First-principles data

1. C24H22N8O8Zn (P-1): r²SCAN+rVV10 per-atom electron population of the occupied Zn(3d) states 10, occupied Zn 3d band center relative to the valence band maximum -4.70 eV, per-atom electron population of the occupied C(2p) states 2.8, occupied C 2p band center relative to the valence band maximum -5.08 eV, per-atom electron population of the occupied O(2p) states 4.7, occupied O 2p band center relative to the valence band maximum -4.03 eV
2. Fe₅W(PO₄)₆ (P1): r²SCAN+U per-atom electron population of the occupied Fe(3d) states 5.8, occupied Fe 3d band center relative to the valence band maximum -5.42 eV, per-atom electron population of the occupied W(5d) states 3.3, occupied W 5d band center relative to the valence band maximum -5.50 eV, per-atom electron population of the occupied P(3p) states 1.0, occupied P 3p band center relative to the valence band maximum -6.45 eV
3. Sc₅Rh₆Cu (Immm): r2SCAN per-atom electron population of the occupied Sc(3d) states 1.8, centre of gravity of the occupied Sc 3d states with respect to the Fermi energy -2.61 eV, per-atom electron population of the occupied Rh(4d) states 8.5, centre of gravity of the occupied Rh 4d states with respect to the Fermi energy -2.59 eV, per-atom electron population of the occupied Cu(3d) states 9.7, centre of gravity of the occupied Cu 3d states with respect to the Fermi energy -2.29 eV
4. Ni₂GeP (Pbcm): r2SCAN per-atom electron population of the occupied P(3p) states 3.7, centre of gravity of the occupied P 3p states with respect to the Fermi energy -4.78 eV
5. BaPdAl (Pbcm): r2SCAN per-atom electron population of the occupied Ba(5p) states 5.9, centre of gravity of the occupied Ba 5p states with respect to the Fermi energy -14.19 eV, per-atom electron population of the occupied Pd(4d) states 9.4, centre of gravity of the occupied Pd 4d states with respect to the Fermi energy -3.40 eV, per-atom electron population of the occupied Al(3p) states 2.5, centre of gravity of the occupied Al 3p states with respect to the Fermi energy -2.55 eV
6. LiBaLaCl₆ (P3̄1c): r²SCAN+rVV10 per-atom electron population of the occupied Ba(5p) states 6.0, occupied Ba 5p band center relative to the valence band maximum -10.22 eV, per-atom electron population of the occupied La(5d) states 1.5, per-atom electron population of the occupied La(4f) states 0.2, occupied La 4f band center relative to the valence band maximum -0.51 eV, per-atom electron population of the occupied Cl(3p) states 5.6
7. Pd₄PtIn (Cmmm): r2SCAN per-atom electron population of the occupied In(5p) states 2.0, centre of gravity of the occupied In 5p states with respect to the Fermi energy -4.02 eV
8. KSc(C₂O₄)₂·2H₂O (P6₂22): r²SCAN+rVV10 per-atom electron population of the occupied K(3p) states 6.0, occupied K 3p band center relative to the valence band maximum -10.20 eV, per-atom electron population of the occupied Sc(3d) states 1.1, occupied Sc 3d band center relative to the valence band maximum -3.26 eV, per-atom electron population of the occupied H(1s) states 0.4, occupied H 1s band center relative to the valence band maximum -5.89 eV
9. MnIn2SnI6 (R3): r²SCAN+U+rVV10 per-atom electron population of the occupied Mn(3d) states 5.2, occupied Mn 3d band center relative to the valence band maximum -4.34 eV, per-atom electron population of the occupied In(5s) states 2.0, occupied In 5s band center relative to the valence band maximum -2.65 eV, per-atom electron population of the occupied In(5p) states 0.9, per-atom electron population of the occupied Sn(5s) states 2.0
10. SrCrIn₅ (P4/mmm): r2SCAN per-atom electron population of the occupied Cr(3d) states 5.0, centre of gravity of the occupied Cr 3d states with respect to the Fermi energy -1.87 eV, per-atom electron population of the occupied In(5s) states 1.3, centre of gravity of the occupied In 5s states with respect to the Fermi energy -5.18 eV, per-atom electron population of the occupied In(5p) states 2.1, centre of gravity of the occupied In 5p states with respect to the Fermi energy -2.52 eV
11. VW₂Cr (P4/mmm): r2SCAN per-atom electron population of the occupied V(3d) states 3.9, centre of gravity of the occupied V 3d states with respect to the Fermi energy -1.87 eV, per-atom electron population of the occupied W(5d) states 4.9, centre of gravity of the occupied W 5d states with respect to the Fermi energy -2.64 eV, per-atom electron population of the occupied Cr(3d) states 5.2, centre of gravity of the occupied Cr 3d states with respect to the Fermi energy -2.11 eV
12. ScHf₂P₃ (Pnma): r2SCAN per-atom electron population of the occupied Sc(3d) states 1.9, centre of gravity of the occupied Sc 3d states with respect to the Fermi energy -3.42 eV, per-atom electron population of the occupied Hf(5d) states 3.1, per-atom electron population of the occupied P(3p) states 3.9, centre of gravity of the occupied P 3p states with respect to the Fermi energy -4.15 eV
13. Sm₄Mg₇Ge₆ (C2/m): r2SCAN per-atom electron population of the occupied Sm(5d) states 2.3, centre of gravity of the occupied Sm 5d states with respect to the Fermi energy -2.38 eV, per-atom electron population of the occupied Ge(4s) states 1.5, centre of gravity of the occupied Ge 4s states with respect to the Fermi energy -8.86 eV, per-atom electron population of the occupied Ge(4p) states 3.8, centre of gravity of the occupied Ge 4p states with respect to the Fermi energy -2.55 eV
14. MgInGaO₄ (Imma): r2SCAN per-atom electron population of the occupied In(5s) states 0.5, occupied In 5s band center relative to the valence band maximum -4.78 eV, per-atom electron population of the occupied In(5p) states 0.7, occupied In 5p band center relative to the valence band maximum -3.13 eV, per-atom electron population of the occupied Ga(4s) states 0.5, occupied Ga 4s band center relative to the valence band maximum -5.37 eV
15. Zr₃Ti₂Si₃ (P6₃/mcm): r2SCAN per-atom electron population of the occupied Zr(4d) states 3.1, centre of gravity of the occupied Zr 4d states with respect to the Fermi energy -2.02 eV, per-atom electron population of the occupied Ti(3d) states 2.9, centre of gravity of the occupied Ti 3d states with respect to the Fermi energy -1.61 eV, per-atom electron population of the occupied Si(3p) states 3.1, centre of gravity of the occupied Si 3p states with respect to the Fermi energy -2.93 eV
16. C₁₀H₁₁N₃O₃ (Cc): r²SCAN+rVV10 per-atom electron population of the occupied N(2p) states 3.2, occupied N 2p band center relative to the valence band maximum -5.13 eV
17. PdGaSn (Pnma): r2SCAN per-atom electron population of the occupied Sn(5s) states 1.4, centre of gravity of the occupied Sn 5s states with respect to the Fermi energy -7.20 eV, per-atom electron population of the occupied Sn(5p) states 2.5, centre of gravity of the occupied Sn 5p states with respect to the Fermi energy -3.01 eV
18. Zr₂TiPd₄P₄ (Pm): r2SCAN per-atom electron population of the occupied P(3p) states 3.8, centre of gravity of the occupied P 3p states with respect to the Fermi energy -4.28 eV
19. CsK₂MgBr₅ (Immm): r²SCAN+rVV10 per-atom electron population of the occupied Cs(5p) states 6.0, occupied Cs 5p band center relative to the valence band maximum -6.64 eV, per-atom electron population of the occupied K(3p) states 6.0, occupied K 3p band center relative to the valence band maximum -11.99 eV, per-atom electron population of the occupied Br(4p) states 5.8, occupied Br 4p band center relative to the valence band maximum -1.12 eV
20. CaRh₃Sn₂ (P6/mmm): r2SCAN per-atom electron population of the occupied Rh(4d) states 8.6, centre of gravity of the occupied Rh 4d states with respect to the Fermi energy -2.12 eV, per-atom electron population of the occupied Sn(5s) states 1.4, centre of gravity of the occupied Sn 5s states with respect to the Fermi energy -8.10 eV, per-atom electron population of the occupied Sn(5p) states 2.7, centre of gravity of the occupied Sn 5p states with respect to the Fermi energy -3.47 eV
21. NpPuS₃ (Pnma): r2SCAN per-atom electron population of the occupied Np(6d) states 2.0, per-atom electron population of the occupied Np(5f) states 4.1, centre of gravity of the occupied Np 5f states with respect to the Fermi energy -0.74 eV, per-atom electron population of the occupied Pu(6d) states 2.0, per-atom electron population of the occupied Pu(5f) states 5.3, centre of gravity of the occupied Pu 5f states with respect to the Fermi energy -1.12 eV
22. Sr₆Au₂N (P2₁/c): r2SCAN per-atom electron population of the occupied Au(5d) states 9.9, centre of gravity of the occupied Au 5d states with respect to the Fermi energy -4.66 eV, per-atom electron population of the occupied N(2p) states 4.9, centre of gravity of the occupied N 2p states with respect to the Fermi energy -2.22 eV
23. LaNi₂Ge₂ (I4/mmm): r2SCAN per-atom electron population of the occupied Ge(4s) states 1.4, centre of gravity of the occupied Ge 4s states with respect to the Fermi energy -8.98 eV, per-atom electron population of the occupied Ge(4p) states 3.0, centre of gravity of the occupied Ge 4p states with respect to the Fermi energy -3.17 eV
24. CdNiIO6 (P-31c): r2SCAN per-atom electron population of the occupied Cd(4d) states 9.9, occupied Cd 4d band center relative to the valence band maximum -6.93 eV, per-atom electron population of the occupied Ni(3d) states 8.1, occupied Ni 3d band center relative to the valence band maximum -2.62 eV, per-atom electron population of the occupied I(5p) states 1.4, occupied I 5p band center relative to the valence band maximum -7.19 eV